When HgCu$_{2}$GeSeS$_{3}$ [No. 8] is calculated with Boltzmann equation in r²SCAN, the ratio of coherence conductivity κ$_{c}$ to total lattice thermal conductivity κ$_{L}$ at 300 K (BTE with the r2SCAN functional) is 7.05 %, the κ$_{L}$,max/κ$_{L}$,min at 300 K (r2SCAN, BTE) is 1.71, the lattice thermal conductivity along the least conductive direction at 300 K (BTE, r2SCAN) is 1.05 W/m-K, the r2SCAN average phonon linewidth-to-frequency ratio at 300 K is 3.7 % and the directionally averaged lattice contribution to the thermal conductivity at 300 K (DFT, r2SCAN) is 1.49 W/m-K.
We ran HSE06 hybrid DFT on Sn$_{5}$Te$_{6}$ [No. 12] (temperature: 300) and found that its fraction of the scattering of heat-carrying phonons arising from four-phonon (4ph) processes in an HSE06 Boltzmann transport calculation at 300 K is 13.4 % and its mean free path above which phonons carry half of the heat at 300 K (Boltzmann transport, HSE06) is 8.4 nm.
We ran r2SCAN meta-GGA on Ti4WC4N [R-3m] and found that its magnetization M is 0.00 μB/atom.
We ran r²SCAN+rVV10 on Cs2ZrW3O12 [C2] and found that its highest AO figure of merit for longitudinal acoustic waves is 23.48 10⁻¹⁵ s³/kg, its largest Brillouin scattering figure of merit n⁷p²/ρv is 312 10⁻⁹ m² s/kg, its pressure coefficient of the mean refractive index is 9.03 10⁻³ per GPa and its stress-optical constant C$_{max}$ is 14.89 per TPa.
When α-Ge$_{3}$N$_{4}$ is calculated with an optimally tuned hybrid (PBE-based), the tuned short-range exact-exchange mixing parameter is 22.8 % and the spread Ω of the Wannier function used in the optimal tuning is 1.30 Å².
When defect chalcopyrite ZnGa2Te4 [I-4] (temperature: 300) is calculated with HSE06 hybrid DFT, the highest principal lattice thermal conductivity at 300 K from the Peierls–Boltzmann equation with the HSE06 hybrid functional is 6.00 W/m-K, the average isotopically pure lattice thermal conductivity at 300 K (BTE, HSE06) is 5.38 W/m-K, the fraction of the scattering of heat-carrying phonons arising from four-phonon (4ph) processes in an HSE06 Boltzmann transport calculation at 300 K is 8.7 %, the mean free path above which phonons carry half of the heat at 300 K (Boltzmann transport, HSE06) is 95.4 nm, the lattice contribution to the a-axis thermal conductivity at 300 K (HSE06 + BTE) is 4.89 W/m-K and the phononic thermal conductivity κ$_{ph}$ parallel to the crystallographic b axis at 300 K from the BTE at the HSE06 level is 4.89 W/m-K.
We ran r²SCANh on ordered ZnSn$_{0.5}$Ge$_{0.5}$N$_{2}$ [No. 31] (remark: without LO-TO splitting) and found that its ω$_{max}$(Γ) is 750 cm-1.
We ran a calculation of effective masses (r²SCAN on HSE06's structure, without spin-orbit coupling) on SrBaNBr [No. 160] and found that its conduction-band density of states effective mass is 1.46 mₑ, its valence-band DOS effective mass is 25.23 mₑ, its average effective mass of holes is 9.20 mₑ, its smallest vertical gap to the next band up among states near the conduction band edge is 1.98 eV, its lightest principal electron mass is 0.59 mₑ and its heaviest principal electron mass is 0.71 mₑ.
We ran Boltzmann equation in r²SCAN on ZnCa$_{3}$S$_{4}$ [No. 215] and found that its ratio of coherence conductivity κ$_{c}$ to total lattice thermal conductivity κ$_{L}$ at 300 K (BTE with the r2SCAN functional) is 4.78 %, its κ$_{L}$,max/κ$_{L}$,min at 300 K (r2SCAN, BTE) is 1.00, its lattice thermal conductivity along the least conductive direction at 300 K (BTE, r2SCAN) is 5.53 W/m-K, its r2SCAN BTE mode-averaged phonon linewidth normalized by frequency at 300 K is 1.58 % and its directionally averaged lattice contribution to the thermal conductivity at 300 K (DFT, r2SCAN) is 5.5 W/m-K.
When Al$_{6}$Fe$_{6}$Hf [No. 71] is calculated with r2SCAN meta-GGA, the average volume per atom is 13.6 Å³ per atom.
When the HgTh$_{2}$ (101) surface [No. 140] is calculated with r²SCAN+rVV10, the γ$_{surf}$ is 1.37 J m⁻².
We ran r2SCAN meta-GGA on Ni$_{3}$Pa [No. 194] and found that its magnetization M is 0.00 μB/atom.